DFT results

With r2SCAN+rVV10, we obtain for NdPd2Sn (No. 193) (without spin polarization) a formation enthalpy of -0.8 eV/atom.
Calculations on InTi3N3 (P4/nmm) with r2SCAN yield a formation enthalpy of -1.6 eV/atom.
With r2SCAN+U, we obtain for KCuCl3 (No. 62) a formation enthalpy of -1.3 eV/atom. In the lab, KCuCl3 (P21/c) shows a formation enthalpy of -667 kJ/mol, or -1.38 eV/atom (single crystal, 298.15 K).
With r2SCAN+rVV10, we obtain for Al2MoSe4 (No. 12) a formation enthalpy of -0.7 eV/atom.
Calculations on Mo5N4 (No. 62) (without spin polarization) with r2SCAN yield a formation enthalpy of -0.5 eV/atom.
With r2SCAN, we obtain for LiYCo2Al2 (Imm2) a formation enthalpy of -0.2 eV/atom.
With r2SCAN+rVV10, we obtain for KHg4SbTe3 (No. 215) a formation enthalpy of -0.2 eV/atom.
Calculations on MgCo3Zn2 (No. 156) with r2SCAN yield a formation enthalpy of 0.0 eV/atom.
Calculations on YAu4P2F (Pm) with r2SCAN+rVV10 yield a formation enthalpy of -1.0 eV/atom.
With r2SCAN+U, we obtain for TiSi2O5 (No. 71) a formation enthalpy of -2.9 eV/atom.
With r2SCAN+rVV10, we obtain for NpPd2Sb (No. 193) a formation enthalpy of -0.8 eV/atom.
With r2SCAN, we obtain for Sr2Al2O5 (No. 9) a formation enthalpy of -3.2 eV/atom.
Calculations on SrZrO3 (No. 74) with r2SCAN yield a formation enthalpy of -3.6 eV/atom. Experiment gives SrZrO3 (Pnma) a formation enthalpy of -422.6 kcal/mol (298 K).
With r2SCAN, we obtain for Hf4Mn2In5 (P2/m) a formation enthalpy of -0.2 eV/atom.
Calculations on Li3Be2(PO4)F4 (No. 5) (without spin polarization) with r2SCAN yield a formation enthalpy of -3.0 eV/atom.
Calculations on FeZrO2(O2) (No. 7) with r2SCAN+U yield a formation enthalpy of -2.3 eV/atom.